Calculated properties

Dy2O2S (dysprosium oxysulfide) [P-3m1, No. 164], absolute temperature 600 K by r2SCAN → third- to second-order force ratio F_3/F_2 in percent at classical thermal displacements 20, percentage share of four-phonon interactions in the scattering of heat-conducting phonons 8, tunnelling contribution as a percentage of thermal conductivity 2